crystal & space group & case & theory & result \\
\hline
LaRuPd2Ga4 & R-3m & 99Ru Mössbauer spectrum & r²SCAN & chemical isomer shift of Ru relative to ruthenium metal -0.61 mm/s; signed quadrupole coupling constant (QCC) of Ru -0.05 mm/s; electric field gradient V$_{zz}$ at Ru -0.67 ×10²¹ V/m²; asymmetry parameter of the electric field gradient at Ru 0.00 \\
trigonal PbPaCl$_{6}$ & P-31c, trigonal & - & r2SCAN+rVV10 & distance to the convex hull 40 meV/atom; atomisation energy per atom 4.17 eV atom⁻¹; ρ 4.47 g/cm^3; formation enthalpy with spin-orbit coupling -1.902 eV atom⁻¹ \\
Ca4HoO(BO3)3 & Cm & - & r²SCAN & elastic modulus c$_{44}$ 28.1 GPa; elastic modulus c$_{55}$ 47.4 GPa; elastic modulus c$_{66}$ 56.5 GPa; elastic modulus c$_{15}$ 6.1 GPa; elastic modulus c$_{25}$ 1.1 GPa; elastic modulus c$_{35}$ 4.4 GPa \\
PbSbO2I & Cmcm & - & r2SCAN + spin-orbit coupling & valence-band spin-splitting energy 0.00 meV; α (VB spin splitting) 0.00 eV Å; spin splitting of the conduction band 0.00 meV; spin-splitting coefficient α$_{CB}$ 0.00 eV Å \\
triclinic MgGa$_{2}$Te$_{3}$Se & P1, triclinic & - & r2SCAN+rVV10 shifted to the HSE06 gap & refractive index n at 42° from [010] (λ = 589 nm) 2.99; refractive index at 589 nm for light polarized at 42° to a 3.08; n at 589 nm along the indicatrix axis 39° from the crystallographic c axis 3.13 \\
triclinic TlMoH$_{2}$Br$_{8}$ & P-1, triclinic & - & r2SCAN+U+rVV10 & Tl spin moment magnitude (with SOC) 0.20 μB; Mo spin moment magnitude (with SOC) 1.56 μB; net spin moment with SOC 1.01 μB per formula unit \\
rhombohedral K$_{6}$AgF$_{12}$ & R-3, rhombohedral & - & r²SCAN & onset of opposite-spin states below the top of the valence band 0.98 eV; opposite-spin conduction band edge above the CBM 1.08 eV \\
rhombohedral RbMg$_{2}$Cd$_{2}$As$_{3}$ & R-3m, rhombohedral & - & r2SCAN+rVV10 & mean Rb Bader volume 28.3 Å³; mean Mg Bader volume 7.3 Å³; mean Cd Bader volume 24.1 Å³; mean As Bader volume 39.1 Å³ \\